{"formula": "W2MoSi6", "sg": "C2/m", "xc": "revPBE", "remark": "doubtful: it includes the strain energy of another functional's geometry", "formation energy [eV per atom]": -0.37}